Computed values

Calculations on monoclinic Cu2ZnSiTe3S(010) surface in Cm (Te-terminated, with Cu beneath) with r²SCAN yield a Te surface-atom displacement along the outward normal, referenced to the slab center of 0.18 Å.
With r²SCAN, we obtain for rhombohedral SrZr4(AsO4)6(0001) surface in R-3 (Zr-terminated, with 3 O and 3 O beneath) a Zr surface-atom displacement along the outward normal, referenced to the slab center of -0.60 Å.
With r²SCAN, we obtain for orthorhombic Pd2Sn(001) surface (Pd-terminated, with Sn beneath) a Pd surface-atom displacement along the outward normal, referenced to the slab center of -0.22 Å.
With r²SCAN, we obtain for monoclinic Y2Fe2B2C(20-1) surface in C2/m (B-terminated, with Fe beneath) a B surface-atom displacement along the outward normal, referenced to the slab center of -0.16 Å.
With r2SCAN+U, we obtain for inverse spinel nickel gallate(011) surface in Imma (terminated by half a layer of Ni2Ga, with O beneath) a Ga surface-atom displacement along the outward normal, referenced to the slab center of -1.70 Å.
Calculations on hexagonal MnNiGe(10-10) surface in P63/mmc (NiGe-terminated, with 2 Mn beneath) with r²SCAN yield a Ge surface-atom displacement along the outward normal, referenced to the slab center of 0.04 Å and a Ni surface-atom displacement along the outward normal, referenced to the slab center of -0.05 Å.
Calculations on orthorhombic YPdSi2(001) surface in Pnma (Si-terminated, with Y beneath) with r²SCAN yield a Si surface-atom displacement along the outward normal, referenced to the slab center of 0.07 Å.
With r²SCAN, we obtain for tetragonal Pd5AgP(100) surface in P4/mmm (terminated by half a layer of Pd2Ag, with Pd3P beneath) a Pd surface-atom displacement along the outward normal, referenced to the slab center of -0.18 Å and an Ag surface-atom displacement along the outward normal, referenced to the slab center of -0.08 Å.
With r²SCAN, we obtain for tetragonal silver tetrafluoroaurate(112) surface in I4/mcm (F-terminated, with 2 F beneath) a F surface-atom displacement along the outward normal, referenced to the slab center of -0.02 Å.
Calculations on tetragonal tristrontium silicate(001) surface in P4/ncc (terminated by half a layer of Sr, with O beneath) with r²SCAN yield a Sr surface-atom displacement along the outward normal, referenced to the slab center of -0.32 Å.
With r²SCAN, we obtain for the (010) surface of CsHg in P-1 (ending in Cs over Hg) a Cs surface-atom displacement along the outward normal, referenced to the slab center of 0.01 Å.
Calculations on the (10-10) surface of sudburyite (PdSb) in P63/mmc (ending in Sb over 2 Pd) with r²SCAN yield a Sb surface-atom displacement along the outward normal, referenced to the slab center of -0.15 Å.